Task: estimate the r²SCAN+U result for the (001) surface of potassium nickel cobalt oxide KNi2CoO6 [C2/c] (no spin) (remark: may be polar).
Answer: specific surface energy 1.06 J m⁻²

Q: What does DFT (r2SCAN) give for Ti6ON [P-31c]?
A: The mass per unit volume is 4.84 g/cc, the ΔE vs. competing phases is 17 meV/atom, the crystal binding energy relative to isolated atoms is 5.77 eV/atom and the electronic DOS g(E_F) is 0.48 per eV per atom.

Q: What does an optimally tuned hybrid with spin-orbit coupling give for Ag2ZnSiTe4 [I-4]?
A: The computed band gap E_g is 1.57 eV.

Q: What does HSE06 with spin-orbit coupling where it matters, at 300 K give for BeGaNS [Pca2_1]?
A: The density of states effective mass for electrons m_de with the HSE06 hybrid functional is 0.33 m0.

Q: What does optB86b-vdW give for Ti2CTe2 [R-3m]?
A: The volume per atom is 19.0 Å³ per atom.

Task: estimate the Boltzmann equation in r²SCAN+rVV10 result for the thallium gallium telluride TlGa13Te20 [R3] (temperature: 300).
Answer: average κ_L at 300 K (BTE, r2SCAN) 0.60 W/mK, worst-direction phonon thermal conductivity k_ph at 300 K (Boltzmann transport, r2SCAN) 0.49 W/mK, r2SCAN Boltzmann-transport lattice thermal conductivity anisotropy (highest/lowest direction) at 300 K 1.72, mean fractional phonon linewidth ⟨Γ/ω⟩ at T = 300 K from vdW-corrected r²SCAN 1.8 % and wave-like tunneling fraction of the lattice thermal conductivity at 300 K from r2SCAN with van der Waals corrections 18 %

Q: What does G0W0 from r²SCAN give for V5PS3 [Cm] (start: r²SCAN)?
A: The hot-electron lifetime at 2 eV (G0W0) is 4.6 fs, the inelastic mean free path (IMFP) of 2 eV electrons from G₀W₀ is 0.5 nm, the G0W0 hole lifetime at 2 eV is 4.8 fs, the inelastic mean free path (IMFP) of 2 eV holes from G₀W₀ is 0.8 nm and the inelastic mean free path (IMFP) of 5 eV electrons from G₀W₀ is 0.4 nm.

Task: estimate the DFT (r2SCAN) result for Y2Sc4SiS5 [C2/m].
Answer: net spin moment 0.00 μB per atom